Simulation summary

formula & symmetry & functional & modulus of rigidity [GPa] & Young's modulus of elasticity [GPa] \\
\hline
Ag₃Bi₂NaNi₄O₂₄V₆ & P1̄ & r2SCAN+U & 32 & 88 \\